Compound  Space group  System  Functional  Remark  Result
As1 La2 N1  P4/mmm  +1.2% strain applied along the [110] axis  r2SCAN  -  length of lattice vector a 4.133 Å; c 5.824 Å; mass per unit volume 6.121 g/cm^3; ⟨d_NN⟩ 2.902 Å; smallest first-neighbour distance of lanthanum 2.902 Å; maximum distance from La to its first-shell neighbors 2.943 Å
Pd2AuCuSn4  P-3m1  -  PBEsol  -  N(E) within ~0.2 eV of E_F 0.353 states/eV per atom
Cs₂PbF₆ (cesium lead fluoride)  Fm3̄m  constrained to the Cs₂SnF₆ lattice  HSE06  doubtful  hole effective mass m_h* harmonically averaged over directions 5.672 mₑ
La₄Ni₃PtO₁₀ (lanthanum nickel platinum oxide)  P1̄  -3% biaxial strain parallel to (001), zero out-of-plane strain  HSEsol  -  calculated bandgap 2.48 eV
thiourea (CH4N2S) phase VI  Pnma  at 1.5 GPa  HSE06+D3  -  calculated bandgap 4.39 eV
Ru-Ag compound RuAg  Pm3̄m  -  HSE06  -  N(E) within ~0.2 eV of E_F 0.789 states/eV per atom; average Fermi velocity 6.668 10⁵ m/s
gillespite-type SrCrSi₄O₁₀  -  -  vdW-DF-cx  -  net spin moment 0.25 μB per atom
Mo1 S2 Se2 W1  P6̄m2  -  r2SCAN+D3(BJ)  -  hole effective mass m_h* harmonically averaged over directions 0.765 mₑ
Ag2 Au1 Ni3 Pd3 Sn6  R3  -  r2SCAN  -  mass per unit volume 9.919 g/cm^3; ⟨d_NN⟩ 2.652 Å; length of lattice vector a 7.549 Å; c 16.49 Å; average first-shell bond length around the Sn site 2.797 Å
C4O2Se4  P21/c  at 6 GPa  DD-RSH-CAM+SOC  -  calculated direct band gap 3.698 eV
BiSbO2Se  Cmmm  -  GW (G₀W₀@HSE06)  -  calculated direct band gap 1.675 eV
ScInAl₂N₄ (scandium indium aluminum nitride)  P3m1  -1% strain applied along the [0001] axis  PBEsol  without LO-TO splitting  highest phonon wavenumber at q = 0 (without LO–TO splitting) 787 1/cm
Fe-Zn-Ga compound FeZn₆Ga₆  C2/m  -  MACE-MPA-0 (machine-learned potential)  doubtful: it relaxed to a cell whose proportions differ from the given one's by over 8%  bulk modulus B_0 64 GPa
BaRu₂Ge₂ (barium ruthenium germanide)  Fddd  under an applied pressure of 6 GPa  PBEsol  -  N(E) within ~0.2 eV of E_F 0.262 states/eV per atom
HfNiSi₃ (hafnium nickel silicide)  Cmmm  -  BEEF-vdW  -  volume per atom 14.9 A^3/atom
H2 S1 Te1 Y2  P3̄m1  -  LDA  -  hole effective mass m_h* harmonically averaged over directions 0.351 mₑ
Mn-Ag compound MnAg₂  C2/m  under biaxial strain of +1.5% in the (010) plane  mBEEF  -  N(E) within ~0.2 eV of E_F 0.407 states/eV per atom; highest spin moment of any atom 4.205 μB
NbSbO5  P4/nmm  on the lattice of NbVO5  HSE06  -  calculated bandgap 4.12 eV
C6 Hf1 Mo2 Ta4 Zr1  Pm  under biaxial strain of +0.75% in the (010) plane  r2SCAN+SOC  -  N(E) within ~0.4 eV of E_F 0.263 states/eV per atom
Cs2 F6 N1 Na1  Fm3̄m  -  PBEsol  -  volume per atom 15.5 A^3/atom
La-Pt-In compound La₂Pt₂In  P4/mbm  -  r2SCAN+SOC  doubtful  N(E) within ~0.2 eV of E_F 0.533 states/eV per atom
PtPdSi (platinum palladium silicide)  P4/nmm  -  r2SCAN  -  volume per atom 15.1 A^3/atom
Zr-Ti-Pt compound ZrTi₂Pt  Ama2  -  r2SCAN+rVV10  -  volume per atom 17.2 A^3/atom
Pb2TiSiO6  P4/mmm  -  TPSS  -  calculated bandgap 0.99 eV